Calculated properties

Q: What does DFT (PBEsol) give for ordered Al0.4Ga0.6Sb0.4As0.6 (Cm)?
A: The longitudinal speed of sound in a polycrystal is 4.774 km/s, the transverse speed of sound in a polycrystal is 2.736 km/s, the elastic Debye temperature is 309.5 K and the hole mass (harmonic mean over directions) is 0.110 m_e.

Q: What does PET-OMat-S (machine-learned potential) give for InZrCu4 (F-43m) (remark: without LO-TO splitting)?
A: The top optical phonon is 292 cm-1.

Task: estimate the r2SCAN+SOC result for ScPtAl (P-62m).
Answer: calculated band gap 0.00 eV

Task: estimate the PET-OMAD-S (machine-learned potential) result for ordered In0.8Al0.2P0.2As0.8 (Imm2) (uniaxially strained by +3% along [100]).
Answer: volume 26.8 Å³/atom

Q: What does DFT (r2SCAN) give for Cs2SnS2O8 (R-3m)?
A: The energy of formation is -1.75 eV/atom.

Q: What does SevenNet-l3i5+D3(BJ) (machine-learned potential) give for LuSc3C2Cl4 (Pm)?
A: The energy of formation is -1.69 eV/atom.

Q: What does DFT (PBEsol) give for ordered Sn0.25Si0.75S2 (P-4)?
A: The calculated band gap is 2.36 eV.

Task: estimate the DFT (r2SCAN) result for Cu3AgIn2 (P1).
Answer: density 9.112 g/cm³, mean distance to the nearest neighbour 2.665 Å, lattice constant a 5.049 Å, lattice constant b 5.105 Å, lattice constant c 5.182 Å and mean distance from Ag to its 12 nearest neighbours 3.007 Å

Q: What does DFT (PBEsol) give for Ca5AsP7 (Cm)?
A: The hole mass (harmonic mean over directions) is 0.563 m_e, the shear modulus (Hill average) is 39.04 GPa, the Young's modulus (Hill average) is 95.03 GPa, the highest zone-centre vibration of the computed cell is 461.8 cm⁻¹, the energy of mixing from Ca5P8 and Ca5As8 in the C2/m structure is -2.553 meV/atom and the Poisson's ratio (Hill average) is 0.217.

Task: estimate the DFT (r2SCAN) result for CdS (cadmium sulphide) (P63mc) (at 1.5 gigapascals).
Answer: calculated smallest direct gap 1.606 eV
When CdS (zincblende, F-43m) at ambient pressure is measured, the band gap is 2.53 eV (0 K, direct).

Task: estimate the DFT (PBEsol) result for ordered W0.5Mo0.5O3 (R3m) (at 8 gigapascals) (remark: without LO-TO splitting).
Answer: top optical phonon 1094 cm-1

Task: estimate the DFT (PBEsol) result for RbLaSnBr6 (P312) (under biaxial strain of +2% in the (11-20) plane, other dimensions fixed).
Answer: energy relative to the unstrained cell 2.069 meV/atom and mean in-plane stress, positive in tension 0.388 GPa

Q: What does DFT (r2SCAN) give for Ca2AuPd (Fm-3m)?
A: The density of states within about 0.2 eV of the Fermi level is 0.461 states/eV per atom.

Q: What does PET-OMat-S (machine-learned potential) give for Pb2SnSTe2 (P3m1) (+1.6% (0001) biaxial strain)?
A: The lowest optical phonon at the zone centre (negative if imaginary) is -38.93 cm⁻¹.

Q: What does DFT (r2SCAN) give for BaSeI (Immm) (remark: doubtful)?
A: The hole mass (harmonic mean over directions) is 2.487 m_e.

Task: estimate the DFT-LDA result for RbKMgH4 (I4mm).
Answer: calculated smallest direct gap 3.313 eV